formula  space group  case  functional  remark  electron affinity [eV]
ordered MoSe₀.₅S₁.₅  -  ultrathin sheet  DFT (r2SCAN)  doubtful  4.50
Na₃ScBr₆  No. 163  (0001)-oriented surface, 6.5-Å-thick slab  HSE12  -  2.03
HfSn₄S₉Se  No. 8  ultrathin sheet, 2-layer slab  SG4  -  5.50
NaBa2RuO6  Fm-3m  (110) surface, 5.8 Å film  hybrid DFT (HSE06)  -  4.23